Calculated properties

Task: estimate the OFR2 result for Al substituting for Co in C15 TaCo2 [Fd-3m] (1 in 16) (remark: doubtful: it includes the strain energy of another functional's geometry).
Answer: energy of substitution -0.8 eV

Q: What does TASK give for the V_Sb⁰ defect (site 2 of 4) in orthorhombic Sb₄SeTe₅ [Imm2] (30 atoms/cell) (remark: doubtful: the cells may differ in a second way, such as a distortion that only some of them made, so their differences needn't come from the stated change)?
A: The DOS near E_F (about ±0.4 eV) is 0.417 states/eV per atom.

Task: estimate the r2SCAN result for the (100) surface of Zr2PdSi2 [Immm] (5.7 Å film).
Answer: ⟨d_NN⟩ 2.540 Å, z_max − z_min of the slab's atomic positions 3.827 Å and smallest interatomic separation 2.336 Å

Task: estimate the PBEsol+DMFT result for a (110)-oriented surface of tetragonal Ti₂MnFe [P4/mmm] (thickness t = 4.1 Å).
Answer: long-time d-shell moment in the paramagnet (maximum over sites) 1.530 Bohr magnetons, maximum instantaneous local moment of a d shell 2.439 Bohr magnetons and quasiparticle mass enhancement 2.215